a substitutional fluorine impurity (F_O) in amorphous InGaZnO4 prepared by melt quenching at 270 K/ps (O site coordinated by two Ga (1.88, 2.22 Å) and two In (2.18, 2.30 Å) in the pristine host, Fermi level at CBM, relative to ½F2 and ½O2) was studied in DFT-HSE06 (remark: a learned potential made the glass; not checked against measurements; one site in one model; may include the glass's own relaxation), where its formation energy of the defect in the +1 charge state equals -0.49 eV. Within RPBE//rev-vdW-DF2, Mo(PF2)(PF3) adsorbed on Mo(110) (remark: the same calculation in rev-vdW-DF2 missed its lab check; some starts fell apart, so it may be short-lived) is found to have a formation energy taking Mo(s), HF(g), PH3(g) and H2(g) as the reference states of -3.06 eV. Within r2SCAN+rVV10//rev-vdW-DF2, CCHC on Ru(10-11) (remark: the same calculation in rev-vdW-DF2 missed its lab check) is found to have an E_f (vs. CH4(g), H2(g)) of 3.10 eV. Rh(CO)3 adsorbed on Rh(111) precovered with 4.0 O per nm² (1.01 nm² cell) was studied in r2SCAN+rVV10//rev-vdW-DF2 (remark: the same calculation in rev-vdW-DF2 missed its lab check on clean surfaces; the layer rearranges into a higher form than its reference, and a lower one may exist; the search may have missed a lower arrangement of the layer; the slab's lower magnetic state isn't used), where its formation energy taking Rh(s), CH4(g), H2O(g) and H2(g) as the reference states equals 4.24 eV and its adsorption energy relative to that on the clean surface (positive = destabilized) equals 0.55 eV. Within HSE06 (relaxed in HSE06), the O-site F dopant in amorphous InGaZnO (In/Ga/Zn = 1/3/6) (O site, original bond lengths 1.87 Å (Ga) and 1.97, 2.05, 2.05 Å (Zn), Fermi energy at the CBM, relative to ½F2 and ½O2) (remark: a learned potential made the glass; not checked against measurements; one site in one model; includes a lasting rearrangement of the glass) is found to have a formation energy of the defect in the +1 charge state of -0.59 eV.